Computed values

Crystal; Symmetry; System; Theory; Remark; Specific surface energy [J m⁻²]
Ta2BC; Cmcm; (010)-oriented surface; PBEsol; -; 2.40
Nb2VO3; P4/mmm; (100) surface; r2SCAN; -; 1.43
Cs2LiAlAs2 (cesium lithium aluminum arsenide); P-4m2; (001)-oriented surface; r2SCAN+rVV10; -; 0.15
Be7C2N2; Fd-3m; (211) surface; r2SCAN; -; 2.80
YGa3Te6 (yttrium gallium telluride); P-31c; (2-1-11)-oriented surface; r2SCAN+rVV10; -; 0.37
Ni3Mn3V4O16 (nickel manganese vanadium oxide); C222_1; (001)-oriented surface; r2SCAN+U; may be polar; 1.05
Cd3HgTe2Se2; Pmn2_1; (230)-oriented surface; r2SCAN+rVV10; -; 0.32
Sc-Pt-Cu-Al compound Sc6PtCu26Al3; P-4m2; (100)-oriented surface; r2SCAN; -; 1.70
SrTi3O7 (strontium titanium oxide); P2_1/m; (001)-oriented surface; r2SCAN; -; 1.04
Sn5As6; P-3m1; (01-14) surface; r2SCAN; -; 0.34
epsilon-FeSi; P213; (210) surface, no spin; PBEsol; -; 2.74
ZnAl2Se4; I-4; (101) surface; r2SCAN+rVV10; may be polar; 0.66
Th-Ag-Hg compound Th4AgHg; I422; (332)-oriented surface; r2SCAN+rVV10; -; 1.35
CsAg7Bi8F32 (cesium silver bismuth fluoride); I4/mmm; (213)-oriented surface; PBEsol; perhaps lowered by a distortion; 0.31
TlBiO3 (thallium bismuth oxide); Pca2_1; (201)-oriented surface; r2SCAN+rVV10; -; 0.76
Zr2Co5AlB2 (zirconium cobalt aluminum boride); P4/mbm; (210)-oriented surface; r2SCAN; -; 2.71